First-principles data

Rb2Ni2Ta4O13 [C2/m] was studied in DFT-r2SCAN, where its total magnetic moment per atom equals 0.19 μB/atom. Co₃Pt₂Ni₃ [P4̄m2, no. 115] (-0.8% (001) biaxial strain) was studied in DFT (LDA), where its total magnetic moment per atom equals 0.87 μB/atom. Measurements on LaFeO3 (orthorhombic perovskite, Pnma) find a saturation moment per atom of 0.0088 μB (single crystal, in a saturating field, weak ferromagnetic moment of canted antiferromagnet, bulk). Within DFT-PBE, rhombohedral LaFeO₃ [R3̄c, no. 167] is found to have a total magnetic moment per atom of 0.00 μB/atom. Within DFT-PBEsol, MgMnSeTe [Pm, no. 6] (ε_[001] = +2%, uniaxial) is found to have a total magnetic moment per atom of 0.00 μB/atom. Within DFT-PBE, Fe₂Ni [Cmmm, no. 65] is found to have a total magnetic moment per atom of 1.91 μB/atom. An isolated sheet of CdNi₂Br₆ (+2% in-plane uniaxial strain perpendicular to the shortest lattice vector) was studied in DFT (LDA), where its total magnetic moment per atom equals 0.44 μB/atom. Sr2ZrRuO6 [C2/m] was studied in LDA (VWN), where its total magnetic moment per atom equals 0.20 μB/atom. Within DFT-PBEsol, Ge2CoZnS4 [P4/mmm] (remark: doubtful) is found to have a total magnetic moment per atom of 0.14 μB/atom. Within DFT-PBEsol, Sr₂HfRuO₆ [C2/m, no. 12] (-0.5% (100) biaxial strain) is found to have a total magnetic moment per atom of 0.20 μB/atom. Within DFT-r2SCAN, CuIn₂SnO₆ [P6̄m2, no. 187] (lattice fixed to that of CdIn₂SnO₆) is found to have a total magnetic moment per atom of 0.13 μB/atom. alpha-FeSO₄ (↑↓↑↓ spin stacking of (001) planes) was studied in revPBE, where its total magnetic moment per atom equals 0.00 μB/atom. FePt₂Ni [P6̄m2, no. 187] was studied in DFT-PBE, where its total magnetic moment per atom equals 1.05 μB/atom.